Formula  Space group  Theory  Remark  Result
Na₃UTe₄  P2/c  r2SCAN+rVV10  -  convex hull distance ΔE_hull 21 meV per atom; E_coh 3.46 eV atom⁻¹; density ρ 5.37 g/cm³; formation energy E_f calculated with spin–orbit coupling (SOC) -1.048 eV atom⁻¹
KAuPaTe3  Cmcm  r2SCAN+rVV10  -  net spin moment 0.00 μ_B/atom
Y₈GeAs₃Se₄  R-3m  r2SCAN meta-GGA  -  ρλ along the worst axis 22.3 ×10⁻¹⁶ Ω m²
VW2Ru9  P4/mmm  r2SCAN meta-GGA  -  mean Bader effective charge QB of V 1.18 e; mean Bader effective charge QB of W 0.93 e; mean Bader effective charge QB of Ru -0.34 e
BaAg2BiF8  Pmn21  r2SCAN meta-GGA  -  density of states at the Fermi level with spin-orbit coupling 0.59 per eV per atom
Pt₆B  C2/c  r2SCAN meta-GGA  metallic, and in good metals electrons carry most of the heat  Wiedemann–Franz electronic thermal conductivity at 300 K 47 W/m-K; K/G 15.0; P-wave velocity VP 3.72 km/s; vt 0.92 km/s; mean sound speed 1.05 km/s; TD 129 K; minimum phonon thermal conductivity 0.52 W/m-K
BiTa(P₂O₇)₂  P2₁/c  r2SCAN meta-GGA  -  ⟨V_Bader⟩(Bi) 18.0 Å^3; ⟨V_Bader⟩(Ta) 8.8 Å^3; ⟨V_Bader⟩(P) 2.8 Å^3; ⟨V_Bader⟩(O) 17.9 Å^3
SrCu2Ga5  Immm  r2SCAN meta-GGA  -  ⟨V_Bader⟩(Sr) 18.8 Å^3; ⟨V_Bader⟩(Cu) 15.9 Å^3; ⟨V_Bader⟩(Ga) 18.3 Å^3